Simulation summary

compound & symmetry & method & density of states within about 0.4 eV of the Fermi level [states/eV per atom] \\
\hline
Hf$_3$NbO$_8$ & No. 115 & DFT (PBEsol) & 0.297 \\